Calculated properties

formula & system & method & remark & C_Q(⁶⁷Zn) [MHz] \\
\hline
amorphous indium zinc oxide with an atomic In:Zn ratio of 1:3 & Zn atom (bonded to 4 O; 3.79 Å from the defect) at interstitial H (charge -1; as a hydroxyl; nearest metals Zn at 2.2 Å, Zn at 2.4 Å, Zn at 2.4 Å, In at 2.6 Å and Zn at 2.7 Å) & HSE06 on r²SCAN geometries & such values missed their lab check; a learned potential made the glass; it may ionize in a larger cell; metals trap two of the electrons, and in HSE06 such forms are almost never as stable as charge +1; includes a lasting rearrangement of the glass & 47.1 \\